Computed values

Calculations on Hf(NMe2)4 adsorbed on bare bixbyite In2O3(111) (not dissociated, surface concentration 0.56E14 cm-2) with r2SCAN+rVV10 yield a shortest N_ads–In_surf bond distance of 2.30 Å, a shortest Hf_ads–O_surf bond distance of 2.19 Å, a maximum adsorption-induced Hf–N bond length change of 0.182 Å, a maximum adsorption-induced C–N bond length change of 0.026 Å and a maximum adsorption-induced C–H bond length change of -0.013 Å. With r2SCAN+rVV10, we obtain for clean InP(110) with adsorbed SiH3(NiPr2) (not dissociated, surface concentration 0.68E14 cm-2) a shortest N_ads–In_surf bond distance of 2.60 Å, a maximum adsorption-induced Si–N bond length change of 0.069 Å, a maximum adsorption-induced C–N bond length change of 0.036 Å and a maximum adsorption-induced Si–H bond length change of -0.013 Å. With r2SCAN+rVV10, we obtain for SiMe3(NMe2) adsorbed on bare In0.5Ga0.5As(110) (not dissociated, surface concentration 0.69E14 cm-2) (remark: the alloy is an ordered stand-in) a shortest N_ads–In_surf bond distance of 2.40 Å, a maximum adsorption-induced Si–N bond length change of 0.081 Å, a maximum adsorption-induced C–N bond length change of 0.031 Å and a maximum adsorption-induced Si–C bond length change of -0.011 Å.